1. 3C-SiC, O_i defect, neutral charge state: HSE06 (partly with r2SCAN force constants) + T-matrix (remark: not checked against measurements; from a small supercell, whose images affect the defect strongly; rough, as an atom is too loosely held to be harmonic) ν_res for phonon scattering 1.0 THz